compound; system; method; remark; Bader charge on the reacting N atom in the transition state [e]; Bader charge on the reacting W atom in the transition state [e]; Bader charge on the reacting F atom in the transition state [e]
amorphous Si3N4 at coverages of 4.3 NH2/nm² and 4.3 NH/nm² after conversion of one N-H* site to N-WF5* by WF6 with release of HF; reaction WF5* + H2 → WHF4* + HF, 1.16 nm² cell; r²SCAN+rVV10; "one patch of a glass that a learned potential made; the precursor's own reaction is doubtful; the slab has a lower form"; -1.45; 3.25; -0.65